Computed values

| formula | symmetry | case | method | remark | result |
|---|---|---|---|---|---|
| α-Zn2V2O7 | C2/c | -1.5% uniaxial strain along [001] | r²SCAN | without LO-TO splitting | highest optical phonon frequency at Γ 981 1/cm |
| ordered Sn0.5Si2.5C | Amm2 | - | HSE | - | average DOS within approximately ±0.2 eV of the Fermi level 0.187 states/eV per atom; VRH shear modulus G 46.67 GPa; E_Hill 123.7 GPa; Poisson's ratio ν_H in the Hill approximation 0.325; Vickers hardness predicted by an empirical model 7.047 GPa; polycrystalline longitudinal sound velocity 6.944 km/s |